According to DFT-PBEsol, GaAlNP in P3m1, #156 ((10-10) in-plane biaxial strain of -1%) has a lowest Γ-point phonon frequency excluding acoustic modes (imaginary reported as negative) of 106.5 1/cm.

According to DFT (LDA), Ga2BAs3 in Imm2, #44 has a lowest Γ-point phonon frequency excluding acoustic modes (imaginary reported as negative) of 80.07 1/cm.